Computed values

rev-vdW-DF2 predicts that the reaction Ru(acac)3* + H* → Ru(acac)2* + Hacac* on Ru(0001) (Hacac: acetylacetone (enol), acac: acetylacetonate) (remark: this method missed its lab check; an adsorbed state has a lower form, perhaps behind a barrier; only an estimate, as no saddle converged) has an activation barrier from the separately adsorbed reactants of 0.97 eV. RPBE//rev-vdW-DF2 predicts that MoO<sub>2</sub>Cl<sub>2</sub>* + H* -> MoO<sub>2</sub>Cl* + HCl* on Mo (111) (remark: probably too high; only an estimate, as no saddle converged; a reactant or product has no intact minimum) has an activation barrier from the separately adsorbed reactants of 2.54 eV. r²SCAN+rVV10//rev-vdW-DF2 gives the reaction Ir(EtCp)(cod)* + O* → Ir(cyclo[C(CHCH3)CHCHCHCH])(cod)* + OH* on Ir(111) precovered with 5.0 O per nm² (1.61 nm² cell, cod: 1,5-cyclooctadiene) (remark: the same calculation in rev-vdW-DF2 missed its lab check on clean surfaces' barriers) an activation barrier from the separately adsorbed reactants of 1.21 eV. rev-vdW-DF2 gives the reaction Rh(C2H4)2(Cp)* + O* → Rh(C2H4)2* + cyclo[CH(O)CHCHCHCH]* on Rh(111) (remark: this method missed its lab check; the barrier may be too low, as DFT didn't follow the whole path; a lower minimum lies just before the saddle; only an estimate, as no saddle converged) an activation barrier from the separately adsorbed reactants of 0.63 eV.